1. a-InGaZnO$_{4}$ (low density, 4.75 g/cc), Ga atom (with a share of the trapped electrons; neighbours O at 1.85, 1.88 and 2.02 Å; nearest metal In at 2.88 Å; 1.4 Å from the defect) at an O vacancy (charge 0; the missing O was bonded to 2 In and 1 Ga; nearest metals Ga at 1.4 Å, In at 1.7 Å, In at 2.3 Å, Ga at 3.3 Å and Zn at 3.8 Å): LAK ΔSCF on r²SCAN geometries (remark: not checked against measurements; a learned potential made the glass) core-level Ga 2p binding-energy shift (relative to its element's mean in the defect-free film) -0.27 eV
2. Ga$_{2}$O$_{3}$ in the amorphous state, Ga atom (with a share of the trapped electrons; neighbours O at 1.92, 1.95 and 1.97 Å; nearest metal Ga at 2.36 Å; 2.71 Å from the defect) at an O vacancy holding one H (charge -1; as H on metal; the missing O was bonded to 3 Ga; nearest metals Ga at 1.7 Å, Ga at 1.9 Å, Ga at 2.2 Å, Ga at 2.7 Å and Ga at 3.2 Å): r²SCAN ΔSCF (remark: not checked against measurements; a learned potential made the glass; metals trap two of the electrons, and in HSE06 such forms are almost never as stable as charge +1; without the cell's charged background, about 0.2 eV higher per unit of positive charge) core-level Ga 2p binding-energy shift (relative to its element's mean in the defect-free film) -0.75 eV